Computed values

When Ag3 F1 S1 (space group R3) is calculated with DFT-r2SCAN, the wavenumber of the highest-lying longitudinal polar phonon is 303 cm-1.

We ran r2SCAN+U and HSE06 on perovskite KVF₃ (space group Pm-3m) and found that its wavenumber of the highest-lying longitudinal polar phonon is 567 cm-1.

We ran DFT-r2SCAN on B6 Ba6 O18 Sr1 Zr1 (space group R-3) and found that its wavenumber of the highest-lying longitudinal polar phonon is 1346 cm-1.

We ran r2SCAN+U and HSE06 on Fe(SO4)F (space group C2/c) and found that its wavenumber of the highest-lying longitudinal polar phonon is 1266 cm-1.

When Cr2 Se4 V1 (space group C2/m) is calculated with r2SCAN and HSE06, the wavenumber of the highest-lying longitudinal polar phonon is 296 cm-1.

We ran r2SCAN and r2SCAN+rVV10 on Br6 Sr1 Th1 (space group Pmma) and found that its wavenumber of the highest-lying longitudinal polar phonon is 188 cm-1.

We ran DFT-r2SCAN on Ba1 O8 Ti1 V2 (space group C2/m) and found that its wavenumber of the highest-lying longitudinal polar phonon is 987 cm-1.

We ran DFT-r2SCAN on Sr2VO4Cl (space group Pbcm) and found that its wavenumber of the highest-lying longitudinal polar phonon is 916 cm-1.

When Bi2 Ca1 O5 (space group Pbca) is calculated with DFT-r2SCAN, the wavenumber of the highest-lying longitudinal polar phonon is 637 cm-1.

When Ba1 F6 Mg1 V1 (space group P-31c) is calculated with r2SCAN+U and HSE06, the wavenumber of the highest-lying longitudinal polar phonon is 529 cm-1.

We ran r2SCAN and r2SCAN+rVV10 on ordered ZnTe₀.₂₅Se₀.₇₅ (space group P-43m) and found that its wavenumber of the highest-lying longitudinal polar phonon is 240 cm-1.

When B2 S4 Sr1 (space group R-3) is calculated with DFT-r2SCAN, the wavenumber of the highest-lying longitudinal polar phonon is 964 cm-1.